Simulation summary

- wurtzite BP (No. 186), (112̄0) surface plane, d_slab = 6.3 Å: HSEsol computed E_gap 2.11 eV; vs lab value: bulk BP (F-43m): band gap = 2.0 eV (298 K)
- LaRu3SiGe (P63/mmc): DFT (PBEsol) formation energy -0.53 eV per atom
- ordered Ge₀.₁₈₇₅Si₀.₈₁₂₅ (No. 160), carbon incorporated on the germanium sublattice (C(Ge)) (site 3 of 3), 1 out of 6: DFT (PBE) computed highest occupied to lowest unoccupied eigenvalue gap 0.068 eV
- ordered Al₀.₇₅Ga₀.₂₅N (No. 221), neutral nitrogen vacancy (V(N)) (next to 6 Al), supercell of 32 atoms: DFT (PBEsol) average outward movement of the atoms coordinating the defect site 0.029 angstrom, displacement d_max of the most displaced host atom 0.029 angstrom
- B2 CaTl, hafnium incorporated on the calcium sublattice (Hf(Ca)), dopant: Hf, 12.5%: DFT (PBEsol) (remark: doubtful) density of states within about 0.4 eV of the Fermi energy 0.566 states/eV per atom
- ordered W₀.₅Mo₀.₅C (No. 25), neutral tungsten vacancy (V(W)), supercell of 32 atoms: DFT (PBEsol) average outward movement of the atoms coordinating the defect site 0.101 angstrom, displacement d_max of the most displaced host atom 0.106 angstrom
- IrCu (No. 166), (112̄0) surface plane, d_slab = 4.0 Å: PET-OMAD-S (machine-learned potential) surface energy γ 2.71 J/m^2
- WSSe, neutral sulfur vacancy (V(S)) in a sheet, supercell of 36 atoms: DFT-LDA (remark: doubtful) E_vac − E_VBM 5.34 eV
- InGaAlP₃ (No. 156), (112̄0) surface plane, d_slab = 4.0 Å: DFT (r2SCAN) computed E_gap 2.28 eV
- Ge3Si (P-1), neutral Si interstitial, 32-atom cell: DFT (PBE) computed highest occupied to lowest unoccupied eigenvalue gap 0.000 eV
- anatase TiO2 (I41/amd), (110) surface, 6.7 Å film: PBE+U CBM depth below vacuum 3.62 eV; vs lab value: TiO2 (anatase, I41/amd): electron affinity = 3.9 eV
- Cd8S4Se3Te (Pm), neutral S-on-Se antisite (site 3 of 3), 32-atom cell: DFT (PBE) average outward movement of the atoms coordinating the defect site -0.078 angstrom, displacement d_max of the most displaced host atom 0.080 angstrom
- BaSr₃Al₂Nb₂O₁₂ (No. 107): DFT (r2SCAN) (remark: doubtful) effective mass of electrons 0.44 m_0
- ordered Ge₀.₂Si₀.₈C (No. 8), neutral germanium-on-carbon antisite (Ge(C)) (site 5 of 5), supercell of 30 atoms: DFT (PBEsol) computed largest energy gap near the Fermi level 0.781 eV, computed highest occupied to lowest unoccupied eigenvalue gap 0.781 eV
- B1 CsBr, (001) surface plane, d_slab = 7.2 Å: DFT (PBEsol) computed minimum direct energy gap 4.347 eV; vs lab value: bulk CsBr (Pm-3m): band gap = 7.3 eV
- CuZnCdScS4 (I-4): SCAN (remark: doubtful: it includes the strain energy of another functional's geometry) formation energy -1.09 eV per atom
- Sc₂GaAlO₆ (No. 146), neutral oxygen vacancy (V(O)) (site 2 of 2), supercell of 40 atoms: DFT (PBE) computed largest energy gap near the Fermi level 2.722 eV, computed highest occupied to lowest unoccupied eigenvalue gap 2.722 eV
- HfSnSe₄ (No. 164), neutral hydrogen interstitial defect (Hᵢ), vs. pure elements, 24 atoms/cell: DFT (PBE) (remark: doubtful: it includes the strain energy of another functional's geometry) formation energy E_f 0.79 eV
- ordered Ga₀.₅In₀.₅N (No. 156), neutral hydrogen interstitial defect (Hᵢ), vs. pure elements, 36 atoms/cell: DFT (r2SCAN) formation energy E_f 1.29 eV
- NiFe, thin (001)-oriented layer, approximately 9 Å in thickness, {10-10}-oriented with respect to the parent hexagonal axes: DFT (r2SCAN) net magnetic moment μ 1.81 Bohr magnetons per atom
- SnSi₂ (No. 8), phosphorus incorporated on the silicon sublattice (P(Si)) (site 6 of 8), dopant: P, 12.5%: DFT (r2SCAN) density of states within about 0.4 eV of the Fermi energy 0.144 states/eV per atom
- TiBr₃, 2D form: revPBE work function Φ 4.65 eV
- NaC (No. 142), (110) surface plane, d_slab = 11.9 Å: DFT-LDA E_vac − E_VBM 5.13 eV
- Mg3Cd (P63/mmc): PBEsol+D3(BJ) (remark: doubtful) density of states within about 0.4 eV of the Fermi energy 0.330 states/eV per atom